Computed values

With DFT-HSE06, we obtain for a 2D sheet of monoclinic Bi2Sb2SeTe5 in No. 12 (1 layer) a calculated direct band gap of 1.377 eV.